First-principles data

rhombohedral bismuth selenide, Gd_Bi, substitution level 1/14; rVV10; net spin moment of the cell 7 μB; largest spin moment on one atom 6.903 μB
tungsten (space group Pm-3n), Y_W (14-fold site), substitution level 1/32; DFT (r2SCAN); density of states within about 0.4 eV of the Fermi level 0.453 states/eV per atom
Sr2Mg4SnGe3 (space group C222), Ba_Sr, substitution level 1/6; hybrid DFT (HSE06) (remark: doubtful); density of states within about 0.4 eV of the Fermi level 0.148 states/eV per atom
HfZr3N4 (space group P4/mmm); mBEEF (remark: doubtful: it includes the strain energy of another functional's geometry); formation energy -1.84 eV per atom
VHf2NbC4(010) (space group C2/m), 4.7 Å thin film; DFT (r2SCAN); work function 3.81 eV
AuSnBi (space group F-43m), (110) surface, 4.8 Å film; DFT (r2SCAN); surface energy 0.34 J/m²
Ti2GaN (space group P63/mmc), Pb substituting for Ti, 1 in 16; r2SCAN+SOC; substitution energy 5.33 eV
WMo3 (space group Fm-3m); DFT-PBEsol; calculated gap between filled and empty levels 0.000 eV
M-type lutetium tantalate (space group C2/c), Y_Lu, substitution level 1/4; hybrid DFT (HSE06); calculated widest gap near the Fermi level 5.744 eV; calculated gap between filled and empty levels 5.744 eV
AgGaOS(001) (space group P2_1/c), 5.8 Å thin film; hybrid DFT (HSE06); electron affinity 3.70 eV
Pd6ZnSi(100) (space group I4/mmm), 8.1 Å thin film; rev-vdW-DF2; work function 4.96 eV
TiNb2Mo4Al (space group R-3m), (10-10) surface, 6.5 Å film; hybrid DFT (HSE06); calculated band gap 0.00 eV